Calculated properties

DFT-PBEsol predicts that a neutral boron vacancy defect (site 2 of 2) in Ta4B3Sn (P6_3/mmc, #194) (supercell size: 48 atoms) has a mean density of states in a window of roughly ±0.4 eV centred on EF of 0.303 states/eV per atom.
DFT-HSE06 gives Mo substituting for P in Ag3PSe4 (P-43n) (1 in 4) (remark: doubtful: a hybrid seldom loses a moment, so this one has probably kept a false state from its start) a theoretical max. energy gap near EF of 0.664 eV, a theoretical gap between the highest occupied and lowest unoccupied levels of 0.000 eV, a M_tot per cell of 0.000 μ_B and a largest local spin magnetic moment μ_spin of 0.000 μ_B.
DFT-r2SCAN predicts that a zinc substitutional on germanium in Cu2GeTe3 (Cm, #8) (sublattice concentration 1/5) has a mean density of states in a window of roughly ±0.4 eV centred on EF of 0.284 states/eV per atom.
DFT-r2SCAN predicts that La substituting for Sr in Sr2CoB2O6 (C2/m) (1 in 6) (remark: not the ground state) has a M_tot per cell of 8 μ_B and a largest local spin magnetic moment μ_spin of 2.463 μ_B.
SOGGA predicts that Mg3ZnSe4 (P-43m, #215) has a formation energy of -0.99 eV/atom.
EAM (force field) gives PtCu4Ni2 (P-1) a V/N of 11.5 A^3/atom.
DFT-PBEsol predicts that Ca2LaInSe3S (Pm, #6) has a bulk modulus K of 48 GPa.
DFT-PBEsol gives NiCu4Al5 (P4/mmm, #123) a V/N of 12.6 A^3/atom.
DFT-r2SCAN predicts that SnNi2S3 (P-3m1, #164) (remark: doubtful) has a largest local spin magnetic moment μ_spin of 1.262 μ_B.
DFT-r2SCAN gives wolframite-type MgMoO4 (P2/c, #13) (remark: doubtful) a harmonic mean of the directional hole effective masses of 2.895 m_e.
DFT-PBEsol gives LaAu2ZnAl2 (C2/m, #12) a mean density of states in a window of roughly ±0.4 eV centred on EF of 0.490 states/eV per atom.
DFT-r2SCAN predicts that a neutral gallium vacancy defect in Ti2Rh2Ni2GaAl (P-4m2, #115) (pure-element reservoirs, 32-atom supercell) has a ΔEf of 2.53 eV.